Simulation summary

Q: What does scalar-relativistic r²SCAN give for a neutral Li atom interacting with a neutral Au atom in vacuum (lowest electronic state found, the interaction energy over the bare nuclei's repulsion) (remark: not checked against measurements)?
A: The screening function (0.4 Å apart) is 0.0874, the screening function (0.45 Å apart) is 0.0705, the screening function (0.5 Å apart) is 0.0573, the screening function (0.6 Å apart) is 0.0389, the screening function (0.7 Å apart) is 0.0271 and the screening function (0.8 Å apart) is 0.0191.

Q: What does scalar-relativistic r²SCAN give for a neutral Be atom interacting with a neutral Sn atom in vacuum (lowest electronic state found, the interaction energy over the bare nuclei's repulsion) (remark: not checked against measurements)?
A: The screening function (0.9 Å apart) is 0.0202, the screening function (1 Å apart) is 0.0148, the screening function (1.1 Å apart) is 0.0110, the screening function (1.2 Å apart) is 0.00821, the screening function (1.3 Å apart) is 0.00611 and the screening function (1.4 Å apart) is 0.00448.

Task: estimate the scalar-relativistic r²SCAN result for a neutral Al atom interacting with a neutral Cl atom in vacuum (lowest electronic state found, the interaction energy over the bare nuclei's repulsion) (remark: not checked against measurements).
Answer: screening function (0.9 Å apart) 0.0258, screening function (1 Å apart) 0.0197, screening function (1.1 Å apart) 0.0145, screening function (1.2 Å apart) 0.00998, screening function (1.3 Å apart) 0.00630 and screening function (1.4 Å apart) 0.00344

Q: What does scalar-relativistic r²SCAN give for a neutral Ca atom interacting with a neutral Te atom in vacuum (lowest electronic state found, the interaction energy over the bare nuclei's repulsion) (remark: not checked against measurements)?
A: The screening function (0.25 Å apart) is 0.178, the screening function (0.3 Å apart) is 0.140, the screening function (0.35 Å apart) is 0.110, the screening function (0.4 Å apart) is 0.0883, the screening function (0.45 Å apart) is 0.0723 and the screening function (0.5 Å apart) is 0.0602.

Task: estimate the scalar-relativistic r²SCAN result for an isolated pair of neutral Os and Pt atoms (lowest electronic state found, the interaction energy over the bare nuclei's repulsion) (remark: not checked against measurements; lacks spin-orbit coupling, which matters here).
Answer: screening function (1.8 Å apart) 3.23e-05, screening function (2 Å apart) -6.67e-05 and screening function (2.2 Å apart) -0.000102

Task: estimate the scalar-relativistic r²SCAN result for an isolated pair of neutral P and Ir atoms (lowest electronic state found, the interaction energy over the bare nuclei's repulsion) (remark: not checked against measurements).
Answer: screening function (0.25 Å apart) 0.161, screening function (0.3 Å apart) 0.123, screening function (0.35 Å apart) 0.0963, screening function (0.4 Å apart) 0.0764, screening function (0.45 Å apart) 0.0609 and screening function (0.5 Å apart) 0.0488

Task: estimate the scalar-relativistic r²SCAN result for a neutral Ni atom interacting with a neutral Nb atom in vacuum (lowest electronic state found, the interaction energy over the bare nuclei's repulsion) (remark: not checked against measurements).
Answer: screening function (0.25 Å apart) 0.175, screening function (0.3 Å apart) 0.135, screening function (0.35 Å apart) 0.106, screening function (0.4 Å apart) 0.0842, screening function (0.45 Å apart) 0.0674 and screening function (0.5 Å apart) 0.0547

Task: estimate the scalar-relativistic r²SCAN result for a neutral C atom interacting with a neutral Xe atom in vacuum (lowest electronic state found, the interaction energy over the bare nuclei's repulsion) (remark: not checked against measurements).
Answer: screening function (0.45 Å apart) 0.0909, screening function (0.5 Å apart) 0.0757, screening function (0.6 Å apart) 0.0527, screening function (0.7 Å apart) 0.0375, screening function (0.8 Å apart) 0.0278 and screening function (0.9 Å apart) 0.0208

Task: estimate the scalar-relativistic r²SCAN result for a neutral Ti atom interacting with a neutral Ga atom in vacuum (lowest electronic state found, the interaction energy over the bare nuclei's repulsion) (remark: not checked against measurements).
Answer: screening function (0.6 Å apart) 0.0386, screening function (0.7 Å apart) 0.0262 and screening function (0.8 Å apart) 0.0187

Q: What does scalar-relativistic r²SCAN give for a neutral Ar atom interacting with a neutral Y atom in vacuum (lowest electronic state found, the interaction energy over the bare nuclei's repulsion) (remark: not checked against measurements)?
A: The screening function (1.2 Å apart) is 0.00772, the screening function (1.3 Å apart) is 0.00583, the screening function (1.4 Å apart) is 0.00440, the screening function (1.5 Å apart) is 0.00332, the screening function (1.6 Å apart) is 0.00249 and the screening function (1.8 Å apart) is 0.00137.

Task: estimate the scalar-relativistic r²SCAN result for an isolated pair of neutral N and Cl atoms (lowest electronic state found, the interaction energy over the bare nuclei's repulsion) (remark: not checked against measurements).
Answer: screening function (1.4 Å apart) -0.00184

Task: estimate the scalar-relativistic r²SCAN result for a neutral C atom interacting with a neutral Y atom in vacuum (lowest electronic state found, the interaction energy over the bare nuclei's repulsion) (remark: not checked against measurements).
Answer: screening function (0.125 Å apart) 0.404, screening function (0.15 Å apart) 0.350, screening function (0.2 Å apart) 0.271, screening function (0.25 Å apart) 0.220, screening function (0.3 Å apart) 0.178 and screening function (0.35 Å apart) 0.143

Task: estimate the scalar-relativistic r²SCAN result for a neutral H atom interacting with a neutral Lu atom in vacuum (lowest electronic state found, the interaction energy over the bare nuclei's repulsion) (remark: not checked against measurements).
Answer: screening function (0.7 Å apart) 0.0279, screening function (0.8 Å apart) 0.0192, screening function (0.9 Å apart) 0.0131, screening function (1 Å apart) 0.00861, screening function (1.1 Å apart) 0.00515 and screening function (1.2 Å apart) 0.00240

Task: estimate the scalar-relativistic r²SCAN result for an isolated pair of neutral Fe and Se atoms (lowest electronic state found, the interaction energy over the bare nuclei's repulsion) (remark: not checked against measurements).
Answer: screening function (0.25 Å apart) 0.181, screening function (0.3 Å apart) 0.142, screening function (0.35 Å apart) 0.113, screening function (0.4 Å apart) 0.0871, screening function (0.45 Å apart) 0.0685 and screening function (0.5 Å apart) 0.0550

Task: estimate the scalar-relativistic r²SCAN result for a neutral Cu atom interacting with a neutral In atom in vacuum (lowest electronic state found, the interaction energy over the bare nuclei's repulsion) (remark: not checked against measurements).
Answer: screening function (0.7 Å apart) 0.0222, screening function (0.8 Å apart) 0.0155, screening function (0.9 Å apart) 0.0110, screening function (1 Å apart) 0.00777, screening function (1.1 Å apart) 0.00538 and screening function (1.2 Å apart) 0.00368

Task: estimate the scalar-relativistic r²SCAN result for a neutral V atom interacting with a neutral Ga atom in vacuum (lowest electronic state found, the interaction energy over the bare nuclei's repulsion) (remark: not checked against measurements).
Answer: screening function (0.6 Å apart) 0.0375, screening function (0.7 Å apart) 0.0255 and screening function (0.8 Å apart) 0.0181